{"formula": "vapor-phase elimination of atomic I from IrO₂I to give IrO₂", "xc": "r²SCAN-D4//ωB97X-D3(BJ)", "remark": "not checked against measurements", "bond dissociation energy D_0 [eV]": 2.86}